Q: What does HSE06 give for substitutional copper (Cu_Ga) with additional hydrogen near the a-SiO₂/a-InGaZnO₄ heterointerface (a-InGaZnO₄ side of interface 1, d = 2.8 Å) (remark: one site in one model)?
A: The spin-only total magnetic moment of the supercell, charge state -1 is 0.00 μB.

Q: What does r2SCAN+rVV10//rev-vdW-DF2 give for H transfer to the surface, Mo((CH₃)₃CN)2(N(CH₃)₂)2* → Mo(CH₃C(CH₂)(CH₃)N)((CH₃)₃CN)(N(CH₃)₂)2* + H*, on the (110) surface of molybdenum carrying 4.6 preadsorbed CO per nm² (cell cross-section 1.75 nm^2) (remark: the same calculation in rev-vdW-DF2 missed its lab check on clean surfaces' barriers)?
A: The transition-state energy relative to the adsorbed reactant is 0.71 eV and the ΔΔE_TS (covered − clean, each vs. gas phase) is 0.09 eV.

Task: estimate the r2SCAN+rVV10 result for initially bare Si-Co-Si-trilayer-terminated CoSi₂(111) after adsorption of 24.6 O per nm² (1.10 nm^2 surface supercell) (remark: a rebuilt layer, which a real surface needn't reach; the slab may be too thin).
Answer: number of severed backbonds in the slab cell 48

Task: estimate the rev-vdW-DF2 on r2SCAN+rVV10 geometries result for one H2O molecule in amorphous SiO_x (x = 1.75) in a supercell of composition Si₄₀O₇₀ (at one cell's bottleneck, in a ring of 10 Si and 9 O atoms, centred 2.03 Å from the nearest atom of the undisturbed glass, closest contact H to O 1.68 Å) (remark: not checked against measurements; the glass is a bond-switching model).
Answer: energy barrier for permeation from the gas phase to the highest saddle point on the most favourable path through the glass 0.43 eV and diffusion barrier (highest point on the lowest-barrier path through the glass, relative to the lowest-energy site) 0.86 eV

Task: estimate the r²SCAN result for Na_Al in wurtzite AlN in P6₃mc (net magnetization 1 μB (q = -1), 0 μB (q = -2)).
Answer: generalized coordinate change ΔQ, charge states -1/-2 0.95 amu^½ Å and maximum displacement of any atom between the q = -1 and q = -2 geometries 0.09 Å

Q: What does r2SCAN ΔSCF on r2SCAN+rVV10 geometries give for a Sb atom (in I2Sb; bonded to 2 I, and to O of the surface) of the adsorbed product of the step O-H* + SbI3 → O-SbI2* + HI on (101) surface of α-cristobalite SiO₂ with a single-silanol density of 4.9 nm⁻² (surface concentration Γ = 0.61 nm⁻²) (remark: not checked against measurements; the product may have lower forms)?
A: The initial-state component of the Sb 3d5/2 binding energy shift with respect to Sb coordinated by 3 I atoms in gaseous SbI₃ is -0.03 eV.

Task: estimate the r2SCAN+rVV10 result for the reaction Sn(NMe2)4 → Sn(NMe2)3* + NMe2* (dissociative adsorption) on clean (101̄0) facet of wurtzite-phase ZnO (periodic surface cell, 1.34 nm²) (remark: this method missed its lab check on barriers; a lower path may exist; crowded by its periodic images; the saddle may be that of another motion).
Answer: activation energy from the adsorbed state 1.58 eV and apparent activation energy (TS relative to the separated reactants) -2.01 eV

Q: What does HSE06 give for Li on Mg's site in MgO in Fm-3m (charge +1, spin 1, about Cs symmetry, nucleus: O with 6 Mg at 2.08 to 2.14 Å, 2.96 Å from the atom with the most spin, mean of 2 alike) (remark: HSE06, which gave the structure, may spread the hole too far)?
A: The isotropic hyperfine interaction with the oxygen-17 nucleus is -0.97 MHz, the ¹⁷O anisotropic hfi parameter (A∥ − a)/2 is -2.99 MHz, the ¹⁷O quadrupolar coupling constant C_Q is -0.86 MHz, the quadrupole asymmetry parameter is 0.43, the site spin magnetisation (Voronoi-cell integration) is 0.034 electrons and the PAW-sphere s spin population of the atom is 0.001 electrons.

Task: estimate the PBE0-D3(BJ) on r2SCAN+rVV10 geometries result for one Ar atom in As₂Se₃ with an amorphous structure (lowest-energy interstitial site of one cell, centre 2.69 Å from the nearest pristine host atom, shortest contact with the host Ar···Se 3.35 Å) (remark: not checked against measurements; a learned potential made the glass).
Answer: E(host + dissolved gas) − E(host) − E(free gas) -0.01 eV

Task: estimate the HSE06 result for a Si atom (bonded to 3 C at 1.86 to 1.97 Å; 1.9 Å from the defect's centre; 6.4 Å into the 4H-SiC from the interface at the C face (000-1) of 4H-SiC) at a C vacancy (charge 0; 6.4 Å into the 4H-SiC from the interface at the Si face (0001) of 4H-SiC) in a stack of SiO₂/4H-SiC (polar faces) (remark: one small model of the interface).
Answer: ground-state Si partial charge from intrinsic atomic orbitals 0.73 e

Q: What does r²SCAN give for a Ga atom (neighbours O at 1.89, 1.90, 1.92, 1.93 and 1.94 Å; nearest metal Ga at 3.03 Å; 2.58 Å from the defect) at interstitial H (charge +1; as a hydroxyl; nearest metals Ga at 2.3 Å, Ga at 2.6 Å, In at 2.7 Å, Ga at 2.8 Å and In at 3.0 Å) in amorphous phase of In-Ga-Zn-O with 1:2:1 cation stoichiometry (remark: such values missed their lab check; a learned potential made the glass)?
A: The ⁷¹Ga quadrupole coupling constant (C_Q) is 16.6 MHz and the η (EFG) is 0.08.

Q: What does r2SCAN on r2SCAN+rVV10 geometries give for a free-standing (110) film of 10 cation layers cut from zinc blende (F-43m) GaN (indexed on a 4.5 × 4.5 × 4.5 Å cell, 2×2 cell, with 3 HF taken up on each face per 57 Å² cell) (remark: not checked against measurements; sensitive to the arrangement of H)?
A: The size of the vacuum-level shift from one face to the other is 0.01 eV.